DFT results

compound & space group & functional & result \\
\hline
TaMn2Se6 & C2/m, No. 12 & r2SCAN+rVV10 & Mn–Se nearest-neighbor distance 2.48 angstrom; Ta–Se nearest-neighbor distance 2.55 angstrom \\
UCsP3O11 & P21/c, No. 14 & r²SCAN & P–O nearest-neighbor distance 1.47 angstrom; U–O nearest-neighbor distance 1.77 angstrom; Cs–O nearest-neighbor distance 3.08 angstrom \\
BaZn2(AsO4)2 & R-3 & r²SCAN & As–O nearest-neighbor distance 1.66 angstrom; Zn–O nearest-neighbor distance 2.07 angstrom; Ba–O nearest-neighbor distance 2.94 angstrom \\
Ca3Sr4Ba4 & C2/m, No. 12 & r²SCAN & smallest strontium–strontium separation d_min 3.99 angstrom; Sr–Ca nearest-neighbor distance 4.00 angstrom; Ba–Sr nearest-neighbor distance 4.18 angstrom; Ba–Ca nearest-neighbor distance 4.19 angstrom \\
Ir8Y3B6 & Fmmm, No. 69 & r²SCAN & Ir–B nearest-neighbor distance 2.12 angstrom; Y–B nearest-neighbor distance 2.93 angstrom; smallest yttrium–yttrium separation d_min 3.10 angstrom \\
Co2La2Br & P-6m2, No. 187 & r²SCAN & smallest cobalt–cobalt separation d_min 2.35 angstrom; La–Co nearest-neighbor distance 3.04 angstrom; La–Br nearest-neighbor distance 3.37 angstrom \\
PdAgF6 & Cc, No. 9 & r²SCAN & Pd–F nearest-neighbor distance 1.89 angstrom; Ag–F nearest-neighbor distance 2.08 angstrom \\
Rb3Ba2RhO6 & C2/m & r²SCAN & Rh–O nearest-neighbor distance 2.01 angstrom; Ba–O nearest-neighbor distance 2.63 angstrom; Rb–O nearest-neighbor distance 2.75 angstrom \\
Al3PdRu2 & P4/mmm, No. 123 & r²SCAN & Ru–Al nearest-neighbor distance 2.52 angstrom; Pd–Al nearest-neighbor distance 2.68 angstrom \\
PdAgLiF5 & C2/c, No. 15 & r²SCAN & Li–F nearest-neighbor distance 1.87 angstrom; Pd–F nearest-neighbor distance 1.96 angstrom; Ag–F nearest-neighbor distance 2.31 angstrom \\
TlAg2PO4 & I222 & r²SCAN & P–O nearest-neighbor distance 1.55 angstrom; Ag–O nearest-neighbor distance 2.33 angstrom; Tl–O nearest-neighbor distance 2.92 angstrom \\
Ga4La3Ge4 & Immm, No. 71 & r²SCAN & Ga–Ge nearest-neighbor distance 2.46 angstrom; La–Ga nearest-neighbor distance 3.31 angstrom; La–Ge nearest-neighbor distance 3.31 angstrom \\